Computed values

Zr4PN2 (space group Cmcm, no. 63), neutral B at an interstitial site (B(i)), 28-atom cell
functional: DFT (r2SCAN)
mean density of states in a window of roughly ±0.4 eV centred on E_F: 0.407 states/eV per atom

Hf3PAs (space group Cmcm, no. 63)
functional: DFT-LDA
mean density of states in a window of roughly ±0.4 eV centred on E_F: 0.561 states/eV per atom